Calculated properties

When the reaction RuO4 → RuO3* + O* at a full inhibitor layer of ethanol (bound by EtOH → C2H5O* + ½ H2; 4.7 per nm²), less one molecule per cell, on clean Cu(111) (1.48 nm² slab cell, gas phase at 10 Pa) is calculated with transition-state theory on r2SCAN+rVV10 (remark: not checked against measurements; an unconfirmed saddle; the inhibitors move aside, over an unknown barrier; the product can fall back, so it assumes a further step that takes 1 s; with estimated vibrations), the log10(net TOF / s⁻¹) at 150 °C, without competing reactions is -1.7, the log10(net TOF / s⁻¹) at 250 °C, without competing reactions is -1.3 and the log10(net TOF / s⁻¹) at 350 °C, without competing reactions is -0.9. We ran DFT-r2SCAN on a substitutional lithium impurity in cubic carbon [Fd-3m] (neutral defect with 3 unpaired electrons) (remark: rough, as an atom is too loosely held to be harmonic) and found that its spring constant for stretching between lithium and the closest carbon atom is 15.5 eV/Å² and its Li–C stretching force constant for the 2nd to 4th nearest C atoms is 14.0 eV/Å². When CH3C* on Ni-terminated δ-Ni2Si(100) (b < a < c) (periodic surface cell of 1.05 square nanometres) is calculated with r2SCAN+rVV10//rev-vdW-DF2 (remark: not checked against measurements; the surface itself rearranges; lies above a mixture of thinner and denser layers in rev-vdW-DF2), the E_f per adsorbate at 5.7 nm⁻² (average, referenced to CH4(g) and H2(g)) is 2.52 eV. When antipolar orthorhombic (Pbca) ZrO2 with Mg on 3.12% of the cation sites and compensating vacancies on 1.56% of the O sites (stress-free, one quasi-random Zr31MgO63 cell) is calculated with DFT (LDA) (remark: not checked against measurements), the smallest of the three pseudocubic lattice parameters is 4.985 Å, the b_pc (a_pc ≤ b_pc ≤ c_pc) is 5.042 Å and the longest pseudocubic lattice parameter is 5.202 Å. We ran RPBE on Ag5 cluster adsorbed on the bare WC(0001) surface with W termination (unreacted with the surface) (remark: the same calculation in r2SCAN+rVV10 missed its lab check) and found that its energy of the heaped or upright form less the flat-lying form is 0.37 eV. When the gas-phase reaction Ru(vtms)(CO)4 → Ru(CO)4 + SiMe3(vinyl) (vtms: vinyltrimethylsilane) is calculated with ωB97M-V//PBE0-D3(BJ) (remark: this method missed its lab check), the bond dissociation enthalpy (BDE) at 298 K is 129.2 kJ mol⁻¹, the ΔG_rxn at 298 K and 1 bar is 71 kJ mol⁻¹, the ΔG_rxn at 500 K and 1 bar is 29 kJ mol⁻¹ and the ΔG_rxn at 700 K and 1 bar is -12 kJ mol⁻¹. When the reaction of AlF2(H2O)–OAl(OH)2(H2O) (model compound for Al2O3) with HF and the H3O⁺ ion that cleaves the Al–O linkage in water (3 additional explicit water molecules, 1 M preassociated etchant, incoming ligand binds to the metal first) is calculated with ωB97M-V/SMD//B3LYP-D4 (remark: this method missed its lab check; the change with temperature is unreliable; the metal has fewer neighbors than in many solids, so may react far more easily than its film; the metal may hold too few waters; ωB97M-V's barriers on metals are below measured ones; forms with a further bridge, which can be much lower, were left out), the Gibbs free energy barrier at 80 °C (largest rise from the reactants or any preceding minimum) is 38.7 kJ mol⁻¹ and the common logarithm of the transition-state theory (TST) rate per bond per second with 1 molar pre-associated etchant at 80 °C is 7.1. When the reaction RuO(tmm)* → Ru(tmm)* + O* on Ru(10-11) (tmm: trimethylenemethane) is calculated with harmonic transition-state theory on RPBE//rev-vdW-DF2, the log10(k_1/s⁻¹), forward step, T = 200 °C is 7.4, the log10(k_1/s⁻¹), forward step, T = 300 °C is 8.3, the log10(k_1/s⁻¹), forward step, T = 400 °C is 9.0 and the log10(k_rev/s⁻¹) at 300 °C, per site at unit coverages is 6.6. When one aluminum atom on an unsupported 1T-phase HfS2 monolayer with one sulfur vacancy on the upper side is calculated with r2SCAN+rVV10 (remark: not checked against measurements), the top-to-bottom penetration barrier (E_b) from the as-landed adsorbed state is 2.28 eV and the E_a for penetration of the sheet from below, from the landing site is 1.67 eV. We ran HSE06 on r2SCAN+rVV10 geometries on a (100)-cut slab of alpha-PbO2-type TiO2 (Pbcn) with 4 cationic layers and vacuum on both sides (pristine surface, indexed using lattice parameters 4.5, 5.5 and 4.9 Å) (remark: not checked against measurements; the k-mesh can miss a band edge) and found that its ionization energy averaged over both surfaces is 8.89 eV, its electron affinity χ (two-surface average) is 4.85 eV and its computed E_g (counting any surface states) is 4.04 eV. We ran HSE06 on r2SCAN geometries on an extra Cu atom in silicon-rich hydrogenated amorphous silicon nitride (SiN:H) with 13% H (mean over cells' lowest sites) (remark: not checked against measurements; the glass is a bond-switching model; the guest binds to a flaw of the glass in some cells) and found that its charge-state transition level (1+/1-) referenced to the VBM is 1.94 eV. When a Zn atom (bonded to 3 O and 1 H; to 4 O without the defect; 1.71 Å from the defect) at an O vacancy holding one H (charge -1; as H on metal; the missing O was bonded to 1 Ga and 2 Zn; nearest metals Ga at 1.8 Å, Zn at 2.0 Å, Zn at 2.6 Å, Zn at 3.2 Å and Zn at 3.7 Å) in a-InGaZnO (In:Ga:Zn = 1:1:2) is calculated with DFT-r2SCAN (remark: not checked against measurements; a learned potential made the glass; it may ionize in a larger cell; metals trap two of the electrons, and in HSE06 such forms are almost never as stable as charge +1; includes a lasting rearrangement of the glass; without the cell's charged background, about 0.2 eV higher per unit of positive charge; with the core hole its sign may differ), the initial-state Zn 1s core-level binding energy shift relative to the Zn average in the defect-free film is 0.60 eV and the initial-state Zn 1s core-level binding energy shift relative to the same atom in the defect-free structure is 1.00 eV.